r²SCAN run on Y₂CeLi₃Se₆ (C2/m, No. 12) finished: mean Bader basin volume (Li) = 4.2 Å³, mean Bader basin volume (Ce) = 20.6 Å³, mean Bader basin volume (Y) = 15.1 Å³, mean Bader basin volume (Se) = 37.4 Å³
r²SCAN run on Y₂EuS₃ (P-3m1, No. 164) finished: net moment = 1.17 μB/atom